DFT results

PBEsol predicts that the band of the Ru-C stretch of CH bonded to two C and Ru (the lower in wavenumber of 2 such; one mode per cell) at the reacting site before the step O-H* + O-Ru(EtCp)* → (O)2Ru* + EtCpH (earlier: Ru(EtCp)(dmpd) binds at O-H and loses dmpd as Hdmpd; dmpd = 2,4-dimethylpentadienyl) on amorphous SiO2 with 4.1 OH/nm² (1.5 nm² per periodic cell) (remark: such values missed their lab check in r2SCAN+rVV10; one small patch, and a learned potential made the glass) has a harmonic frequency of 441 cm⁻¹.